LiAlCl4 (space group P-42c, tetragonal) | GGA-PBEsol | density 1.838 g/cm³ | mean distance to the nearest neighbour 2.191 Å | lattice constant a 5.658 Å | lattice constant c 9.917 Å | mean distance from the Li site to its 4 nearest neighbours 2.383 Å
Ta2TiVC4 (space group Pmmm, orthorhombic) | PET-OMat-S (machine-learned potential) | volume 10.5 Å³/atom